Crystal, System, Functional, Remark, Isotropic component of the ¹⁷⁷Hf hyperfine tensor [MHz], b(¹⁷⁷Hf) in A∥ = a + 2b [MHz]
ferroelectric orthorhombic HfO₂, "N atom occupying an O lattice site (NO), charge +2, spin 1/2, on the O site with 3 Hf at a mean 2.10 Å, about C1 symmetry, nucleus: Hf with 6 O at 2.05 to 2.20 Å and 1 N at 2.20 Å, 2.2 Å from the atom with the most spin", DFT-HSE06, the electron may be partly the host's own; the isotropic part lacks core polarization, -13.9, -0.23